Simulation summary

Sn₄Pb₃GeSe₈, isolated sheet
functional: PET-MAD-S 1.6 (machine-learned potential)
energy of mixing from SnGeSe2 and SnPbSe2 as such sheets: 1.122 meV/atom